Calculations on C substituting for N (site 1 of 4) in TiNbW4N6 (space group Pmm2) (1 in 12) with HSE03+SOC yield a D(E) averaged from about 0.4 eV below to about 0.4 eV above E_F of 0.326 states/eV per atom.
Calculations on Sr₂RhPtN (space group #123) with PET-OMAD-S (machine-learned potential) yield a c44 of 21.71 GPa and a VRH Poisson's ratio of 0.295.
Calculations on the (001) surface of Sr2CuP2O8 (space group C2/m) (6.3 Å film) with PBEsol+SOC (remark: not the ground state) yield a valence band maximum below the vacuum level of 5.44 eV.
With PET-MAD-S 1.6 (machine-learned potential), we obtain for K₂TaBr₄I₂ (space group #139) a ΔH_f of -1.44 eV per atom.